Calculated properties

Within DFT-r2SCAN, the spinel MnO$_{2}$(001) surface (thickness t = 4.0 Å) (remark: not the ground state) is found to have an electron affinity of 5.46 eV. Experiment gives MnO2 (β, P42/mnm) an electron affinity of 5.29 eV (pyrolytic, n-type, high vacuum after heat treatment).
Within DFT-r2SCAN, ZrMoTe4 (space group Cm) is found to have a calculated E$_{g}$ of 0.00 eV.
A sheet of BiSbSeTe2 was studied in DFT-PBEsol, where its valence band maximum below the vacuum level equals 5.09 eV.
A (110)-oriented film of Hf-Ti-Mn-Rh compound HfTiMnRh (ca. 9 Å thick, outermost manganese exchanged for copper) was studied in DFT-PBEsol, where its work function equals 4.10 eV.